First-principles data

At the GGA-PBEsol level, NaScAg2Cl6 (R3) (at p = 6 GPa) shows an elastic stiffness c33 of 60.57 GPa, an elastic stiffness c44 of 12.52 GPa, a Voigt-Reuss-Hill Poisson ratio ν_VRH of 0.438, a polycrystalline longitudinal sound velocity of 4.254 km/s, a transverse wave speed c_T in a polycrystalline solid of 1.411 km/s and an elastic Debye temperature θ_D of 174.9 K.